Calculated properties

| crystal | case | theory | remark | result |
|---|---|---|---|---|
| hydroxylated anatase TiO2(001) surface (4.7 terminal OH/nm²) | Ti atom (in C2H7O3Ti; bonded to 3 O, and to 2 O of the surface) of the adsorbed product of the step O-Ti(OMe)3* + H2O → O-Ti(OH)(OMe)2* + MeOH (earlier: Ti(OMe)4 monomer binds at O-H and loses OMe as MeOH), coverage 0.78 per nm² | r²SCAN ΔSCF on r²SCAN+rVV10 geometries | its lab check passed, but had no case like this; the real surface's full reconstruction is left out; its calibration, in a metal, may not carry over; the product may have lower forms; less sure for a transition metal in a compound | Ti 2p3/2 core-level binding energy (CLBE, from the surface's pre-adsorption vacuum level, aligned to one measured peak) 463.09 eV |
| bare C54-phase TiSi2(001) | surface Ti atom (bonded to 8 Si, and to P of the adsorbate; level with the adsorbate-free surface's top heavy atom) beside reacted PCl3 (split into P (on Si and Ti) and 3 × Cl (on Ti)), coverage 0.64 per nm² | RPBE ΔSCF on r²SCAN+rVV10 geometries | its lab check passed, but had no case like this; the thin slab distorts; the surface is metastable, as it has a lower form; its calibration, in a metal, may not carry over; other products may be lower | EB(Ti 2p3/2) (EF = 0, calibrated to one experimental line) 453.83 eV |
| Ti(0001) (clean surface) | surface Ti atom (bonded to 9 Ti, and to Cl of the adsorbate; level with the adsorbate-free surface's top heavy atom; one of 5 alike) beside the adsorbed product of the step MoCl5 → MoCl4* + Cl*, coverage 0.84 per nm² | PBEsol ΔSCF on r²SCAN+rVV10 geometries | its lab check passed, but had no case like this; the product may have lower forms | EB(Ti 2p3/2) (EF = 0, calibrated to one experimental line) 453.69 eV; Ti 2p3/2 core-level shift with respect to the substrate line -0.05 eV |